Simulation summary

Crystal, System, Method, Remark, Result
TiN(111) + 1 ML O (next-layer N sites) + 1/3 ML H (on O), "reaction O-H* + CoCp(CO)2 → O-Co(CO)2* + CpH (CoCp(CO)2 = dicarbonyl(cyclopentadienyl)cobalt), 0.93 nm² cell", optB88-vdW//r²SCAN+rVV10, not checked against measurements; a structure isn't fully relaxed, reaction energy from the separated reactants to the adsorbed products -0.19 eV; energy of desorption of the volatile product 1.02 eV
amorphous SiO2 surface with an OH density of 4.1 nm⁻², "reaction [C6H6O3P]* + Ru(tmm)(CO)3 → [C6H6O3P]Ru(tmm)(CO)2* + CO (Ru(tmm)(CO)3 = tricarbonyl(trimethylenemethane)ruthenium) at a full inhibitor layer of phenylphosphonic acid (bound by PhPO3H2 + OH* → PC6H6O3* + H2O; 3.4 per nm²), less one molecule per cell,, 1.45 nm² cell", rev-vdW-DF2//r²SCAN+rVV10, not checked against measurements; one patch of a glass that a learned potential made; the slab has a lower form, reaction energy from the separated reactants to the adsorbed products 0.54 eV; E(separated products) − E(separated reactants) 0.68 eV